Simulation summary

| compound | symmetry | system | functional | remark | result |
|---|---|---|---|---|---|
| cubic BN | F-43m, #216 | substitutional Co impurity at the B site (Co(B)), neutral charge state, spin magnetic moment 2 μ_B | HSE06 (partly with r2SCAN force constants) + T-matrix and Boltzmann transport | the same calculation in r2SCAN missed its lab check; leaves out scattering by the defect's spin or reorientation; rough, as its electronic state depends on the k-points; the force constants are rough | κ_L at 300 K with 1 × 10¹⁷ defects/cm³ 898 W/mK; κ_lat(300 K) at a defect concentration of 1×10¹⁸ cm⁻³ 849 W/mK; κ_L at 300 K with 1 × 10¹⁹ defects/cm³ 634 W/mK; 300 K lattice thermal conductivity at a defect density of 1E20 cm-3 274 W/mK |
| beta-Ga2O3 | C2/m | Br on O's site, threefold (two octahedral Ga neighbors) O site, charge +1, no free-carrier scattering, 1e20 defects/cm³, averaged over directions | r2SCAN + T-matrix and Boltzmann transport | this method missed its lab check on dopants that give free carriers; the defect's scattering is probably a little low | κ_L (300 K, boundary MFP 20 nm) 5.24 W/mK; κ_L (300 K, boundary MFP 100 nm) 8.16 W/mK; κ_L (300 K, boundary MFP 1000 nm) 12.3 W/mK |
| wurtzite ZnO | P63mc, #186 | substitutional Pd impurity at the Zn site (Pd(Zn)), charge state +1, 3 unpaired electrons, free-carrier scattering neglected, defect concentration 1 × 10²⁰ cm⁻³ | PBEsol (partly with r2SCAN force constants) + T-matrix and Boltzmann transport | the same calculation in r2SCAN missed its lab check on dopants that give free carriers; the defect's scattering is probably a little low; leaves out scattering by the defect's spin or reorientation | κ_L (⊥ c, 300 K) 29.0 W/mK; lattice contribution to the thermal conductivity in the c direction at 300 K 32.6 W/mK |
| rhombohedral ZnInGaO4 | R3m, #160 | substitutional Re impurity at the In site (Re(In)), ordered host, defect charge +1, spin moment 3 μ_B per defect, carrier scattering of phonons omitted, direction-averaged | PBEsol (partly with r2SCAN force constants) + T-matrix and Boltzmann transport | the same calculation in r2SCAN missed its lab check on dopants that give free carriers; the defect's scattering is probably a little low; leaves out scattering by the defect's spin or reorientation; the real, disordered material conducts heat much less well | κ_L at 300 K with 1 × 10¹⁷ defects/cm³ 22.7 W/mK; κ_lat(300 K) at a defect concentration of 1×10¹⁸ cm⁻³ 22.7 W/mK; κ_L at 300 K with 1 × 10¹⁹ defects/cm³ 22.6 W/mK; 300 K lattice thermal conductivity at a defect density of 1E20 cm-3 21.2 W/mK; κ_lat(300 K) at a defect concentration of 1×10²¹ cm⁻³ 15.5 W/mK |
| 3C-SiC | F-43m, #216 | substitutional Au impurity at the C site (Au(C)), q = +1, without phonon-carrier scattering | HSE06 (partly with r2SCAN force constants) + T-matrix and Boltzmann transport | the same calculation in r2SCAN missed its lab check on dopants that give free carriers; the defect's scattering is probably a little low; rough, as it's largely extrapolated to long waves; rough, as its electronic state depends on the k-points; the force constants are rough | κ_lat(300 K) at a defect concentration of 1×10²¹ cm⁻³ 35.5 W/mK |
| bixbyite In2O3 | Ia-3, #206 | substitutional Bi impurity at the In site (Bi(In)), In site with C2 symmetry, charge state +2, free-carrier scattering neglected, defect concentration 1 × 10²⁰ cm⁻³ | PBEsol (partly with r2SCAN force constants) + T-matrix and Boltzmann transport | the same calculation in r2SCAN missed its lab check on dopants that give free carriers; the defect's scattering is probably a little low | κ_L (300 K, boundary MFP 20 nm) 3.37 W/mK; κ_L (300 K, boundary MFP 100 nm) 5.55 W/mK; κ_L (300 K, boundary MFP 1000 nm) 9.28 W/mK |
| rutile GeO2 | P42/mnm, #136 | interstitial H (H(i)), +1 charge state, 1 × 10²⁰ defects per cm³, excluding scattering by free carriers, isotropic average | HSE06 (partly with r2SCAN force constants) + T-matrix and Boltzmann transport | the same calculation in r2SCAN missed its lab check on dopants that give free carriers; the defect's scattering is probably a little low | κ_L (300 K, boundary MFP 20 nm) 14.3 W/mK; κ_L (300 K, boundary MFP 100 nm) 25.5 W/mK; κ_L (300 K, boundary MFP 1000 nm) 39.0 W/mK |
| cubic AlSb | F-43m, #216 | substitutional H impurity at the Sb site (H(Sb)), 1×10²⁰ cm⁻³ neutral defects, hydrogen relaxed off-site into a vacancy–interstitial-like configuration | r2SCAN + T-matrix and Boltzmann transport | this method missed its lab check; rough, as an atom is too loosely held to be harmonic | κ_L (300 K, boundary MFP 20 nm) 3.27 W/mK; κ_L (300 K, boundary MFP 100 nm) 5.07 W/mK; κ_L (300 K, boundary MFP 1000 nm) 6.98 W/mK |